DFT results

| Compound | Symmetry | Case | Method | Remark | Result |
|---|---|---|---|---|---|
| triclinic Ac2MnO2Se2 | P-1 | neutral interstitial O, 28-atom cell | r2SCAN+rVV10 | - | net spin magnetisation per cell 0.000 Bohr magnetons; highest spin moment of any atom 4.148 Bohr magnetons |
| tetragonal SrHfO3 | I4/mcm | Na substituting for Hf, 12.5% Na | GAM | - | net spin magnetisation per cell 3 Bohr magnetons; highest spin moment of any atom 0.317 Bohr magnetons |
| trigonal PbVAsO6 | P312 | neutral Li at an interstitial site, 27-atom cell | r2SCANh | - | net spin magnetisation per cell 1 Bohr magnetons; highest spin moment of any atom 0.381 Bohr magnetons |
| monoclinic Li4Sr3Ge2N6 | C2/m | neutral Ge vacancy, 45-atom cell | rev-vdW-DF2 | doubtful: the moment doesn't fit the electron count, so bands are partly filled on this k-mesh | net spin magnetisation per cell 3.843 Bohr magnetons; highest spin moment of any atom 0.642 Bohr magnetons |
| tetragonal MgTl2SnS4 | I-42m | Sb substitutional on Sn, 1 in 4 | r2SCAN+rVV10 | - | net spin magnetisation per cell 1 Bohr magnetons; highest spin moment of any atom 0.155 Bohr magnetons |
| 3R-copper indium oxide | - | Be substitutional on In, 1 in 7 | SCAN+rVV10 | - | net spin magnetisation per cell 1 Bohr magnetons; highest spin moment of any atom 0.197 Bohr magnetons |
| tetragonal Sr3AlO4F | I4/mcm | Ge substitutional on Al, 1 in 4 | optB86b-vdW | doubtful: the moment doesn't fit the electron count, so bands are partly filled on this k-mesh | net spin magnetisation per cell 0.891 Bohr magnetons; highest spin moment of any atom 0.172 Bohr magnetons |
| stannite Cu2ZnSiTe4 | I-42m | Se substitutional on Cu, 1 in 10 | PBEsol | doubtful | net spin magnetisation per cell 0.176 Bohr magnetons; highest spin moment of any atom 0.024 Bohr magnetons |
| rhombohedral MnO (manganese monoxide) | R-3m | neutral O vacancy, under -3.6% of biaxial strain in the (0001) plane, 28-atom cell | LDA | - | net spin magnetisation per cell 0.000 Bohr magnetons; highest spin moment of any atom 4.554 Bohr magnetons |
| rhombohedral InGaAl5P7 | R3m | neutral P vacancy (site 5 of 7), 42-atom cell | LDA | doubtful | net spin magnetisation per cell 0.126 Bohr magnetons; highest spin moment of any atom 0.008 Bohr magnetons |
| LiGaMn2O6 | R3 | N substituting for O (site 1 of 2), 16.7% N | LAK | doubtful | net spin magnetisation per cell 5 Bohr magnetons; highest spin moment of any atom 2.897 Bohr magnetons |
| cubic Sc2Ni2O7 | Fd-3m | Co substitutional on Ni, 1 in 8 | r²SCAN | - | net spin magnetisation per cell 1 Bohr magnetons; highest spin moment of any atom 0.896 Bohr magnetons |
| Sr3Zr2RuO9 | P4/mmm | Y substituting for Sr (site 1 of 2), 1 in 6 | r2SCAN+D3(BJ)-ATM | doubtful | net spin magnetisation per cell 3.08 Bohr magnetons |
| ilmenite-type zinc metagermanate | R-3 | Nb substitutional on Ge, 25% Nb | PBEsol+SOC | - | net spin magnetisation per cell 0.914 Bohr magnetons; highest spin moment of any atom 0.592 Bohr magnetons; maximum magnitude of the site-projected orbital moment 0.039 Bohr magnetons |
| 3R β-CuCNS | - | Ga substitutional on C, 1 in 8 | LDA | doubtful: the moment doesn't fit the electron count, so bands are partly filled on this k-mesh | net spin magnetisation per cell 0.632 Bohr magnetons; highest spin moment of any atom 0.112 Bohr magnetons |
| rhombohedral HfNb3O6 | R-3 | Br substitutional on O (3-fold site), 1 in 24 | r²SCAN | - | net spin magnetisation per cell 1 Bohr magnetons; highest spin moment of any atom 0.279 Bohr magnetons |
| Cs2CoSiO4 | Cmc21 | Al substituting for Si, 1 in 4 | MGGAC | - | net spin magnetisation per cell 13 Bohr magnetons; highest spin moment of any atom 2.837 Bohr magnetons |
| wolframite-type nickel molybdate | - | Pb substitutional on Ni, 1 in 4 | LDA | not the ground state | net spin magnetisation per cell 6 Bohr magnetons; highest spin moment of any atom 1.490 Bohr magnetons |
| trigonal TiCo6Si6 | P-31m | Ga substitutional on Si (site 1 of 3), 1 in 18 | r²SCAN | doubtful | net spin magnetisation per cell 2.68 Bohr magnetons |
| orthorhombic Nb2Tl5S4Cl9 | Immm | Si substitutional on Tl (6-fold site), 1 in 10 | r²SCAN | - | net spin magnetisation per cell 1 Bohr magnetons; highest spin moment of any atom 0.402 Bohr magnetons |
| hexagonal cadmium(II) sulfide | - | Ti substitutional on Cd, 12.5% Ti | r²SCAN | - | net spin magnetisation per cell 1.969 Bohr magnetons; highest spin moment of any atom 1.497 Bohr magnetons |
| orthorhombic Al7P6As | Imm2 | neutral P vacancy (site 1 of 3), 28-atom cell | SCAN+rVV10 | doubtful | net spin magnetisation per cell 0.333 Bohr magnetons; highest spin moment of any atom 0.027 Bohr magnetons |
| tetragonal MnFe2Al | I4/mmm | Ru substitutional on Fe, 1 in 16 | PBEsol | - | net spin magnetisation per cell 0.000 Bohr magnetons; highest spin moment of any atom 2.165 Bohr magnetons |
| trigonal Al2BP2As | P3m1 | neutral As vacancy, 54-atom cell | r²SCAN | - | net spin magnetisation per cell 1 Bohr magnetons; highest spin moment of any atom 0.183 Bohr magnetons |
| rhombohedral YCd2SbO6 | R3 | Mo substitutional on Sb, 1 in 4 | r2SCAN+D3(BJ)-ATM | - | net spin magnetisation per cell 0.984 Bohr magnetons; highest spin moment of any atom 0.613 Bohr magnetons |
| Cs2MgCdP2 | P-4m2 | neutral P vacancy, 24-atom cell | LDA | doubtful | net spin magnetisation per cell 0.403 Bohr magnetons; highest spin moment of any atom 0.035 Bohr magnetons |
| Hf2S3Se | P3m1 | V substituting for Hf (site 4 of 4), 1 in 12 | r2SCAN+D3(BJ) | doubtful: the moment doesn't fit the electron count, so bands are partly filled on this k-mesh | net spin magnetisation per cell 1.268 Bohr magnetons; highest spin moment of any atom 1.433 Bohr magnetons |
| rhombohedral Ca4IrO6 | R-3c | Hf substitutional on Ca (6-fold site), 1 in 16 | TM | - | net spin magnetisation per cell 2 Bohr magnetons; highest spin moment of any atom 0.509 Bohr magnetons |
| monoclinic Ag2SiS3 | P21/c | Sb substitutional on S (site 3 of 3), 1 in 12 | r2SCAN+D3(BJ) | - | net spin magnetisation per cell 1 Bohr magnetons; highest spin moment of any atom 0.209 Bohr magnetons |
| Ga5AlP5Sb | Pmm2 | neutral Ga-on-P antisite (site 2 of 5), 24-atom cell | OFR2 | doubtful | net spin magnetisation per cell 0.346 Bohr magnetons; highest spin moment of any atom 0.070 Bohr magnetons |
| FeSeS | P213 | neutral Se vacancy, 24-atom cell | r²SCAN | - | net spin magnetisation per cell 6 Bohr magnetons; highest spin moment of any atom 2.162 Bohr magnetons |
| AsP | - | Ge substitutional on As in a sheet, 12.5% Ge | PBEsol | - | net spin magnetisation per cell 1 Bohr magnetons; highest spin moment of any atom 0.189 Bohr magnetons |